DFT results

triclinic Cs2Pd(NO2)2Cl2 in P-1 was studied in HSE06, where its computed lowest direct bandgap equals 4.14 eV and its computed E_gap with SO coupling equals 3.95 eV.
TmPaSe4 in C2/m was studied in HSE06 (remark: 4f levels left out), where its computed lowest direct bandgap equals 2.00 eV, its computed E_gap with SO coupling equals 1.69 eV and its computed min. direct gap (incl. SOC) equals 1.82 eV.
rhombohedral SrMgAsBr in R-3m was studied in HSE06, where its computed lowest direct bandgap equals 2.99 eV and its computed E_gap with SO coupling equals 2.40 eV.
Within r²SCAN, monoclinic TlBiCd2O6 in P21/c is found to have a computed lowest direct bandgap of 0.07 eV and a computed E_gap with SO coupling of 0.06 eV.
trigonal RbTlSnCl6 in P-31c was studied in r2SCAN+rVV10, where its computed lowest direct bandgap equals 3.07 eV and its computed E_gap with SO coupling equals 2.88 eV.
Within r2SCAN+rVV10, monoclinic C13H21NO4S in C2 is found to have a computed lowest direct bandgap of 5.41 eV.
hexagonal K3CmSi2O7 in P63/mmc was studied in HSE06, where its computed lowest direct bandgap equals 4.77 eV and its computed E_gap with SO coupling equals 4.08 eV.
rhombohedral Na2TlYBr6 in R3 was studied in HSE06, where its computed lowest direct bandgap equals 4.89 eV, its computed E_gap with SO coupling equals 4.44 eV and its computed min. direct gap (incl. SOC) equals 4.51 eV.